Computed values

1. the reaction SiH2Cl* → SiH2* + Cl* on Si-terminated CoSi2(111): optB88-vdW//rev-vdW-DF2 (remark: the same calculation in rev-vdW-DF2 missed its lab check) transition-state energy relative to the adsorbed reactant 0.26 eV
2. a-HfO₂ functionalized with OH at 6.7 groups/nm², N atom (bonded to 2 C and Zr; one of 2 alike) of intact adsorbed Zr(NMe2)4, 0.84 nm⁻² coverage: r2SCAN+rVV10 (remark: one small patch, and a learned potential made the glass; at best metastable, as a reacted form is lower; a bond of the surface opens) r(N-C) 1.45 Å, r(N-Zr) 2.09 Å, height along the surface normal, measured from the adsorbate-free slab's topmost heavy atom 3.6 Å
3. gas-phase dissociative ionization e⁻ + SnMe3(O2CH) → SnMe2(O2CH) + CH3⁺ + 2 e⁻: PBE0-D3(BJ)//ωB97X-D3(BJ) (remark: not checked against measurements) 0 K thermochemical threshold energy 12.88 eV
4. an adlayer of Me-amd on Al/Ni-terminated NiAl(110), 1.64 nm² cell, Me-amd: N,N'-dimethylacetamidinate: RPBE//rev-vdW-DF2 (remark: not checked against measurements) adsorbate formation energy, averaged over all adsorbates at 0.6/nm², with respect to CH₄(g), NH₃(g) and H₂(g) 5.04 eV, adsorbate formation energy, averaged over all adsorbates at 1.2/nm², with respect to CH₄(g), NH₃(g) and H₂(g) 5.17 eV, adsorbate formation energy, averaged over all adsorbates at 1.8/nm², with respect to CH₄(g), NH₃(g) and H₂(g) 5.21 eV, adsorbate formation energy, averaged over all adsorbates at 2.4/nm², with respect to CH₄(g), NH₃(g) and H₂(g) 5.25 eV, adsorbate formation energy, averaged over all adsorbates at 3.0/nm², with respect to CH₄(g), NH₃(g) and H₂(g) 5.45 eV, adsorbate formation energy, averaged over all adsorbates at 3.7/nm², with respect to CH₄(g), NH₃(g) and H₂(g) 5.84 eV
5. bare Mo(110) slab, reaction HfCp(NMe2)3 → Hf(C5H5)(NMe2)2* + NMe2* (HfCp(NMe2)3 = (cyclopentadienyl)tris(dimethylamido)hafnium), slab cell with a surface area of 1.12 nm²: RPBE//r2SCAN+rVV10 (remark: not checked against measurements) ΔE, separated reactants → adsorbed products, annealed surface 0.11 eV
6. B19 IrW: r2SCAN + SOC (remark: not checked against measurements) resistivity–mean free path product for transport along a, constant-λ approximation 8.74 ×10⁻¹⁶ Ω m², resistivity–mean free path product for transport along b, constant-λ approximation 7.20 ×10⁻¹⁶ Ω m², ρ₀λ product along c (constant mean free path approximation) 9.87 ×10⁻¹⁶ Ω m², ρλ averaged over directions at constant λ 8.46 ×10⁻¹⁶ Ω m²
7. adlayer of TiCp on Al-terminated γ-TiAl(110), lateral cell area: 1.83 nm²: RPBE//rev-vdW-DF2 (remark: not checked against measurements; the program warned about an electronic state) adlayer formation energy per adsorbate at 0.5/nm², with bulk Ti, gaseous CH₄ and gaseous H₂ as reference states 4.83 eV, adlayer formation energy per adsorbate at 1.1/nm², with bulk Ti, gaseous CH₄ and gaseous H₂ as reference states 4.86 eV, adlayer formation energy per adsorbate at 1.6/nm², with bulk Ti, gaseous CH₄ and gaseous H₂ as reference states 4.96 eV, adlayer formation energy per adsorbate at 2.2/nm², with bulk Ti, gaseous CH₄ and gaseous H₂ as reference states 5.00 eV, adlayer formation energy per adsorbate at 3.3/nm², with bulk Ti, gaseous CH₄ and gaseous H₂ as reference states 5.40 eV, adlayer formation energy per adsorbate at 3.8/nm², with bulk Ti, gaseous CH₄ and gaseous H₂ as reference states 5.58 eV
8. gaseous SiF4(NMe3), name: tetrafluoro(trimethylamine)silicon: ωB97M-V without VV10//ωB97X-D3(BJ) permanent dipole moment (PDM) 6.11 D
9. MoH2Cp2 adsorbed on Si-terminated tetragonal MoSi2(112): rev-vdW-DF2 (remark: some starts fell apart, so it may be short-lived) nearest surface Si distance from adsorbate Mo 2.90 Å, nearest surface Si distance from adsorbate H 1.90 Å, largest Mo-C bond length inside the adsorbate 2.36 Å, maximum C–C bond distance in the adsorbate 1.44 Å, largest Mo-H bond length inside the adsorbate 1.74 Å
10. Ga₂O₃ (space group C2/m), monoclinic β-gallia structure with a > c > b and β = 104°, tensile loading in the [101] direction, all other stresses zero: r2SCAN elastic strain energy per atom under a tensile strain of 10.9% 48.1 meV/atom, elastic strain energy per atom under a tensile strain of 11.7% 54.3 meV/atom, elastic strain energy per atom under a tensile strain of 12.5% 60.4 meV/atom
11. 2-atom Ir cluster on bare Ti-terminated TiN(111), lowest-lying isomer found, unreacted with the support: PBEsol (remark: the same calculation in r2SCAN+rVV10 missed its lab check; includes a change of the slab's own moment; the program warned about an electronic state; the slab's magnetism may be an artefact) energy per atom to break the cluster up completely into isolated adatoms on the surface -0.03 eV, energy to remove one atom from the cluster as an isolated adatom -0.05 eV
12. Si(111) covered by 1 ML H (one per top Si atom), etch step (*Si)SiH2(OH) + HF(g) + H2O(g) → *SiH + H2O(g) + SiH2F(OH)(g) (HF breaking the last Si-Si back bond, with H2O as the proton's relay), A = 1.15 nm² per surface cell: r2SCAN+rVV10 product-state length of the new Si-H bond 1.50 Å
13. cubic Y₂O₃ (space group Ia3̄), Y vacancy paired with a N substitutional on O (VY–NO), energetically preferred configuration in each charge state: HSE06 (remark: its two charges lie on unlike sites or axes; not checked against measurements) (+1/0) thermodynamic transition level above the valence band edge 2.46 eV, pressure coefficient of ε(+1/0) − EV 28 meV/GPa, pressure coefficient of EC − ε(+1/0) 1 meV/GPa
14. GaAs, Ga vacancy paired with a N substitutional on As (VGa–NAs), charge -1, spin 1, about Cs symmetry, nucleus: Ga with 4 As at 2.46 to 2.49 Å, 4.5 Å from the atom with the most spin, mean of 2 alike: r2SCAN on HSE06 geometries spin density integrated over the atom's Voronoi cell 0.033 electrons
15. lutetium-doped zinc blende Al₀.₇₅Sc₀.₂₅N, 12.5 at.% on the cation sublattice, unstressed, disorder represented by a single Al₃₀Sc₁₂Lu₆N₄₈ quasirandom cell: r2SCAN+rVV10 effective coordination of N atoms 3.8, average bond length of N 1.965 Å
16. reaction C2H6* → 2 CH3* on Si/Ti-terminated C54-TiSi2(131) (axes a < b < c): rev-vdW-DF2 (remark: this method missed its lab check) transition-state energy relative to the adsorbed reactant 2.15 eV, apparent activation energy relative to the gas-phase reactant 1.56 eV
17. AlHMe2 adsorbed on hydroxylated anatase TiO2(001), with 4.7 terminal OH per nm², coverage 0.78 per nm², reacted: split into AlCH3 (on O) and CH4 (unbound), 1 Al-H and 1 Al-C bonds opened and 1 C-H bond formed: r2SCAN+rVV10 (remark: not checked against measurements; electrons probably enter the slab's conduction band, so it's sensitive to the cell and method; the real surface's reconstruction is left out; counts from the monomer, though the vapour can be largely dimers; other products may be lower) reactive chemisorption energy, gas-phase reference (negative = exothermic) -2.86 eV
18. elementary step CH₃C(CH₂)N* + * → CH₂C(CH₂)N* + H* on NiSi₂(111) with Si termination: harmonic transition-state theory on RPBE//rev-vdW-DF2 log10 k_fwd (s⁻¹) at 200 °C 2.1, log10 k_fwd (s⁻¹) at 300 °C 3.9, log10 k_fwd (s⁻¹) at 400 °C 5.2, log10(k_rev/s⁻¹) at 300 °C, per site at unit coverages 3.9
19. a-InGaZnO (In:Ga:Zn = 1:4:1), O atom (bonded to 1 In, 2 Ga and 1 Zn; to 1 In and 2 Ga without the defect; 3.51 Å from the defect) at interstitial H (charge -1; as a hydroxyl; nearest metals Ga at 2.4 Å, Ga at 2.5 Å, In at 2.6 Å, Ga at 2.7 Å and In at 2.9 Å): r2SCAN (remark: not checked against measurements; a learned potential made the glass; metals trap two of the electrons, and in HSE06 such forms are almost never as stable as charge +1; includes a lasting rearrangement of the glass; without the cell's charged background, about 0.2 eV higher per unit of positive charge; with the core hole its sign may differ) initial-state O 1s core-level binding energy shift relative to the O average in the defect-free film -0.70 eV, ΔEB(O 1s, initial state) with respect to the same site in the defect-free cell -0.16 eV
20. bare Ru(0001) versus amorphous SiO2 with 4.1 OH per nm², initial uptake of Mo(C6H6)2 with no inhibitor, precursor at 10 Pa: transition-state theory on optB88-vdW//r2SCAN+rVV10 (no better than guessing on published processes) (remark: r2SCAN+rVV10 missed its lab check on sticking probabilities; first steps on ideal surfaces, not a film's selectivity; one patch of a glass that a learned potential made; the limits are for a further step that takes 1 s or no time; the slab has a lower form; this approach missed its lab check on selectivity; uptake on Ru(0001) may be too high; uptake on SiO2 may be too low) lower limit of log_10[R_uptake(Ru(0001))/R_uptake(SiO₂)] at 150 °C 0.0, lower limit of log_10[R_uptake(Ru(0001))/R_uptake(SiO₂)] at 250 °C 0.5, lower limit of log_10[R_uptake(Ru(0001))/R_uptake(SiO₂)] at 350 °C 1.0, orders of magnitude by which uptake on Ru(0001) is faster than on SiO₂ at 150 °C, upper limit 3.4, orders of magnitude by which uptake on Ru(0001) is faster than on SiO₂ at 250 °C, upper limit 6.2, orders of magnitude by which uptake on Ru(0001) is faster than on SiO₂ at 350 °C, upper limit 8.1
21. intermediate in the gas-phase formation of IrF₅I and SiH₂FI from IrF₆ and SiH₂I₂ via ligand exchange, quartet, whose only reacting bonds are the old Ir-F and the new Si-F: ωB97X-D3(BJ) Ir–F separation for the bond that undergoes scission in the reaction 2.12 Å, Ir-F Mayer bond order (bond broken by the reaction) 0.27, Si–I separation for the bond that undergoes scission in the reaction 3.62 Å, Si-I Mayer bond order (bond broken by the reaction) 0.07, Ir-I internuclear distance for the bond formed in going from reactants to products 5.04 Å, Mayer bond index of the Ir-I bond that the reaction creates 0.00
22. clean (101̄0) surface of AlN, Al atom (in C2H6Al; bonded to 2 C, and to 2 N of the surface) of reacted AlMe3 (split into C2H6Al (on Al and N) and CH3 (on Al)), 1.08 nm⁻² coverage: HSE06 ΔSCF on r2SCAN+rVV10 geometries (remark: its lab check passed, but had no case like this; its calibration, in a metal, may not carry over; other products may be lower) Al 2p3/2 binding energy (referenced to the vacuum level of the adsorbate-free surface, calibrated to one measured line) 78.49 eV
23. Hf₀.₅Zr₀.₅O₂ with the monoclinic P21/c structure, La acceptors on 6.25% of the cation sublattice, O-site vacancies (1.56%) providing charge compensation, film constrained in plane to the (001) net of the polar phase, biaxially strained by -2%, own lowest-energy orientation, alloy modeled by one Hf₁₅Zr₁₅La₂O₆₃ SQS: r2SCAN+rVV10 effective coordination of O atoms 3.3, average bond length of O 2.121 Å
24. Ni₃Y₂Si₅ (space group Ibam), crystal structure from r2SCAN, cell edges c, a, b in order of increasing length: HSE06 average Fermi velocity 6.71 ×10⁵ m/s
25. wurtzite Al0.75Sc0.25N with La on 16.7% of the cation sites, (0001) film at +3% biaxial strain, one quasi-random Al28Sc12La8N48 cell, lowest unconstrained path found for polarization reversal in 48 formula units: r2SCAN+rVV10 volume per cation site at the transition state 26.43 Å^3, ratio of lattice constants c/a at the transition state 1.468, computed bandgap (at the transition state) 2.51 eV
26. aqueous cleavage of the Si-O bond of Si(OH)3-OAl(OH)3⁻ (a cluster model of a silicate of Al) by OH⁻, explicit solvation by 3 further H2O, 1 mol dm⁻³ etchant, by an associative mechanism: ωB97M-V/C-PCM//B3LYP-D4 (remark: this method missed its lab check; continuum solvation is poor at so high a charge; the metal has fewer neighbors than in many solids, so may react far more easily than its film; the metal may hold too few waters; forms with a further bridge, which can be much lower, were left out) largest free energy barrier at 25 °C measured from the reactants or any preceding minimum 72.6 kJ/mol, common logarithm of the transition-state theory (TST) rate per bond per second in 1 molar etchant at 25 °C 0.1
27. C on S's site beside a vacancy of S across the layer in free-standing monolayer 2H-WS2: rev-vdW-DF2 (remark: not checked against measurements) formation energy when neutral (from graphite and α-S) 5.52 eV
28. reaction 2 NH* → NH2* + N* on N-terminated ε-TaN(10-11): r2SCAN+rVV10//rev-vdW-DF2 (remark: the same calculation in rev-vdW-DF2 missed its lab check; a much lower path may exist) barrier height from the separately adsorbed reactants 2.05 eV
29. BF* + H* → HF* + B* on Rh(111): r2SCAN+rVV10//rev-vdW-DF2 (remark: not checked against measurements; the slab's lower magnetic state isn't used) reaction energy with each species adsorbed separately 2.32 eV
30. surface reaction CH₂CHCHC_ads → CHCHCHC_ads + H_ads on Al₃Sc(111), Al/Sc termination: RPBE//rev-vdW-DF2 transition-state energy relative to the adsorbed reactant 0.92 eV
31. P21/c Hf₀.₅Zr₀.₅O₂ co-doped with 12.5% Al and 6.25% Ge on the cation sublattice, charge-compensated by vacancies on 3.12% of O sites, unstressed, disorder represented by a single Hf₁₃Zr₁₃Al₄Ge₂O₆₂ quasirandom cell: LDA (remark: not checked against measurements) average ion-clamped dielectric constant ε∞ 4.85
32. 4H-SiC (space group P6₃mc), Zn substitutional on Si (ZnSi), Wyckoff 2b site, 4-fold coordinated by C, mean neighbour distance 1.89 Å: DD-RSH-CAM distance between Zn and its nearest neighbor C in the -2 charge state 2.05 Å, Δr(Zn) from the lattice site, q = -2 0.01 Å